{"compound": "Cs2HfClBr5", "space_group": "I4mm", "system": "fixed Cs2TiClBr5 cell", "method": "LAK", "computed direct band gap [eV]": 3.806}
{"compound": "MnPtNi2", "space_group": "P4/mmm", "system": "at 2.5 GPa", "method": "HSE", "average volume per atom [Å³/atom]": 13}
{"compound": "Mg2Co2Sn", "space_group": "P4/mbm", "method": "GGA-PBEsol", "compression modulus [GPa]": 96}
{"compound": "BAl3P3As", "space_group": "P3m1", "method": "PBEsol+D3(BJ)", "electron effective mass m* [m_e]": 0.23}